DFT results

GGA-PBEsol run on EuIn4(110) surface (C2/m), 8.8 Å film finished: average nearest-neighbour interatomic distance = 2.998 Å, slab thickness between the outermost nuclei = 8.169 Å, minimum interatomic distance = 2.846 Å
r²SCAN run on Ag3O4 (trisilver tetroxide) (P21/c), (010)-oriented surface, 9.2 Å film finished: average nearest-neighbour interatomic distance = 2.011 Å, slab thickness between the outermost nuclei = 7.876 Å, minimum interatomic distance = 1.983 Å
r²SCAN run on Y3AlN (Cmcm), (110) surface, 10.2 Å film finished: average nearest-neighbour interatomic distance = 2.470 Å, slab thickness between the outermost nuclei = 9.212 Å, minimum interatomic distance = 2.195 Å
GGA-PBEsol run on Si2Ti2V(100) surface (P4/mbm), 12.9 Å film finished: average nearest-neighbour interatomic distance = 2.462 Å, slab thickness between the outermost nuclei = 11.62 Å, minimum interatomic distance = 2.375 Å
HSE run on Li3NbO4 (trilithium niobate) (I4/mmm), (100)-oriented surface, 8.2 Å film finished: average nearest-neighbour interatomic distance = 1.939 Å, slab thickness between the outermost nuclei = 7.140 Å, minimum interatomic distance = 1.835 Å
r²SCAN run on AlLa2Si(010) surface (Pmc21), 18.2 Å film finished: average nearest-neighbour interatomic distance = 2.874 Å, slab thickness between the outermost nuclei = 16.74 Å, minimum interatomic distance = 2.563 Å
HSE run on BaCl2O6(010) surface (Fdd2), 6.7 Å film finished: average nearest-neighbour interatomic distance = 1.607 Å, slab thickness between the outermost nuclei = 6.385 Å, minimum interatomic distance = 1.466 Å
r²SCAN run on AlCuLaSi2(100) surface (I-4m2), 6.1 Å film finished: average nearest-neighbour interatomic distance = 2.588 Å, slab thickness between the outermost nuclei = 4.646 Å, minimum interatomic distance = 2.412 Å
HSE run on C2SiTi(110) surface (Pmc21), 11.4 Å film finished: average nearest-neighbour interatomic distance = 1.870 Å, slab thickness between the outermost nuclei = 9.547 Å, minimum interatomic distance = 1.745 Å
GGA-PBEsol run on MgSrZn, (001)-oriented film, about 8 Å thick (on the ordered crystal's own axes), with Eu for the outermost Sr finished: average nearest-neighbour interatomic distance = 3.012 Å, vertical height h between the lowest and highest atoms = 5.227 Å, substituent–host NN distance in the slab = 3.315 Å
r²SCAN run on Al3Au2Hf3Rh(10-10) surface (P-62m), 11.5 Å film finished: average nearest-neighbour interatomic distance = 2.591 Å, slab thickness between the outermost nuclei = 10.05 Å, minimum interatomic distance = 2.503 Å
HSE run on CsCuS(100) surface (Cmcm), 5.3 Å film finished: average nearest-neighbour interatomic distance = 2.555 Å, slab thickness between the outermost nuclei = 3.756 Å, minimum interatomic distance = 2.160 Å